[ωB97M-V//ωB97X-D3(BJ)] reactant-side complex (gas-phase protolysis, WO2Cl2 + PH3 → WO2(PH2)Cl + HCl), singlet (remark: not checked against measurements): ΔH(298 K) relative to separated reactants = -26.5 kJ mol⁻¹
[PW6B95-D3(BJ)//ωB97X-D3(BJ)] Sc(N(CH3)2)3 + NH2 → Sc(CH3NCH2)(N(CH3)2)2 + NH3 in the gas phase (remark: the same calculation in ωB97M-V missed its lab check on activation energies; the saddle lies below the separated products): ΔH‡(298 K) relative to separated reactants on the doublet surface = -130.3 kJ mol⁻¹
[r2SCAN with a full core hole] gallium zinc oxide (amorphous, 1 Ga per 1 Zn), O atom (neighbours Ga at 1.88 Å (which has 4 O), Ga at 1.94 Å (4 O), Zn at 2.11 Å (4 O), Zn at 2.12 Å (4 O)), defect-free, quenched sample 4, 1 eV broadening, energy scale calibrated to ZnO's measured peak (remark: such values missed their lab check; a learned potential made the glass): O K-edge onset energy (σ = 0.25 Mb) = 532.95 eV, center of gravity of the O K-edge absorption from 528 to 548 eV = 538.52 eV, O K-edge XAS peak position (1st of 2 peaks) = 534.3 eV, energy of the 2nd of 2 maxima in the oxygen K-edge X-ray absorption spectrum = 540.8 eV
[HSE06 on r2SCAN geometries] amorphous In-Ga-Zn oxide (In:Ga:Zn = 1:3:6), O atom (bonded to 1 Ga and 3 Zn; 3.52 Å from the defect) at interstitial H (charge -1; as H on metal; nearest metals Zn at 1.7 Å, Ga at 1.7 Å, Zn at 2.5 Å, Zn at 2.9 Å and Zn at 3.1 Å) (remark: such values missed their lab check; a learned potential made the glass; usually not the lowest form at this charge; the sign means little, as η is near 1): oxygen-17 quadrupolar coupling C_Q = 2.32 MHz
[rev-vdW-DF2] C(ads) on the Al-terminated (110) face of Al3Ta, 1.4 C atoms/nm², most stable site: Δr_max (host atoms) = 0.23 Å, deformation energy E_def of the host lattice = 0.39 eV
[HSE] zircon (ZrSiO4), Ge in an interstitial position, in the lowest form on its migration path (remark: a rival form or path lies close; not checked against measurements): relaxation volume of the defect with charge 0 = 14.6 Å³
[RPBE] Ru diffusion along the Σ11 (113)[1-10] symmetric tilt grain boundary in fcc Ir (remark: the same calculation in r2SCAN missed its lab check): ΔE_sub of Ru relative to the most stable Ru state there = 0.00 eV, energy of the Ru–vacancy pair on the Ir lattice sites above the Ru ground-state configuration there = 1.35 eV
[G0W0@ωB97X-D3(BJ)//ωB97X-D3(BJ)] gaseous SnH3(hmds), name: (bis(trimethylsilyl)amido)trihydridotin (remark: not checked against measurements): BE of occupied level 14 (levels counted from the highest, degeneracies grouped) = 16.3 eV, BE of occupied level 15 (levels counted from the highest, degeneracies grouped) = 17.1 eV, BE of occupied level 16 (levels counted from the highest, degeneracies grouped) = 21.9 eV, BE of occupied level 17 (levels counted from the highest, degeneracies grouped) = 22.5 eV, BE of occupied level 18 (levels counted from the highest, degeneracies grouped) = 22.8 eV, BE of occupied level 19 (levels counted from the highest, degeneracies grouped) = 24.8 eV
[r2SCAN+rVV10] lone Sc atom on free-standing graphene with a N–O alternately co-doped double vacancy (4 rim atoms substituted), where it lands: Bader charge of Sc = 1.51 e, Hirshfeld spin population of Sc, N↑ − N↓ = 0.80 μ_B, net spin moment = 1 μ_B, nearest-neighbour Sc–N distance = 2.08 Å, nearest-neighbour Sc–O distance = 2.10 Å
[TASK] a Si vacancy near the interface of pseudomorphic Ge on Si(001), 0.7 Å into the Si from interface 1, at a site bonded to 2 Ge + 2 Si (remark: one site in one model; shallow levels aren't counted; a nearby site is lower; a lower state of another sort isn't counted): equilibrium charge state at EF = E_VBM of Ge = -1 e, thermodynamically stable charge state for EF at the Ge CBM = -2 e
[ωB97X-D3(BJ)] gaseous NbCl5(C2H4)⁻, doublet, anion of: pentachloro(ethylene)niobium: maximum Hirshfeld spin population ρs(Cl) = 0.07, spin population on the ethene ligand (Hirshfeld) = 0.04
[r2SCAN+rVV10] bare Mo(110), band of the C-C stretch of CH bonded to two C and Mo (mixed with the bend of CH bonded to two C and two Mo; the 3rd highest in wavenumber of 3 such; one mode per cell) at the reacting site after the step C5H5* → C5H4* + H* (earlier: Cp is adsorbed alone), 1.1 nm² cell (remark: the product may have lower forms): mean bond length ⟨r⟩ of the stretching bonds = 1.433 Å, interatomic force constant along the bond axis, from the Cartesian Hessian = 25.7 eV/Å², share of the assigned vibration in the band = 37 %
[RPBE at r2SCAN's lattice] zinc-blende GaAs, substitutional Cu impurity at the Ga site paired with a substitutional N impurity at the As site, charge -2, C3v symmetry: average N–Ga bond length (3 bonds of the defect N, 64-site supercell, single k-point) = 2.003 Å
[r2SCAN with half a core hole] indium gallium oxide (amorphous, 1 In per 2 Ga), O atom (of a hydroxyl; neighbours Ga at 1.92 Å (which has 4 O), In at 2.13 Å (6 O); H at 0.976 Å; 0.98 Å from the defect) at interstitial H (charge +1; as a hydroxyl; nearest metals Ga at 2.5 Å, In at 2.6 Å, Ga at 2.7 Å, Ga at 2.8 Å and In at 3.2 Å), 1 eV broadening, energy scale calibrated to ZnO's measured peak (remark: not checked against measurements; a learned potential made the glass): O K-edge XAS peak cross-section (1st of 3 peaks) = 0.50 Mb, oxygen K-edge photoabsorption cross section at peak 2 of 3 = 1.64 Mb, O K-edge absorption cross section at the 3rd of 3 peaks = 0.62 Mb
[PBEsol ΔSCF on r2SCAN geometries] monoclinic HfO2(010) sandwiched between W(110) electrodes, W atom (bonded to 1 O at 2.31 Å and 10 W at 2.58 to 3.25 Å; bonded to the added O; 2.2 Å into the electrode from the electrode's outer plane) at interstitial O (2.5 Å into the electrode from the electrode's outer plane) in a stack (remark: atoms' shifts narrowly missed their lab check; one small model of the interface): W 4f7/2 XPS peak position in binding energy (EF = 0, calibrated to one measured peak) = 31.37 eV, W 4f core-electron binding energy (CEBE) minus its mean inside the electrode without the defect = 0.28 eV, initial-state term of the W 4f XPS chemical shift, measured from the mean peak position within the electrode of the model without the defect = 0.32 eV, final-state shift ΔE_final(W 4f) from the defect-free electrode-interior average = -0.04 eV
[HSE] zinc-blende GaP in F-43m, substitutional Te impurity at the P site paired with H in an interstitial position, charge +1, spin 1/2, about Cs symmetry, nucleus: Ga with 3 P at 2.32 to 2.36 Å, 1 H at 2.61 Å and 1 Te at 2.66 Å, 3.69 Å from the atom with the most spin (remark: this charge is never the stable one): Voronoi atomic spin population ρ = 0.042 electrons, Ns↑ − Ns↓ in the atom's PAW sphere = 0.020 electrons, spin-up minus spin-down p occupation in the atom's PAW sphere = 0.026 electrons, d-projected spin magnetization within the atom's PAW sphere = 0.001 electrons